Computed values

Within PBE, L12 FePt3 is found to have a theoretical band gap of 0.0 eV. Within HSE06, CoPS (Pca21) is found to have a theoretical band gap of 2.1 eV. As measured, CoPS (pyrite-type derivative, tetragonal) has a band gap of 0.4 eV (298 K).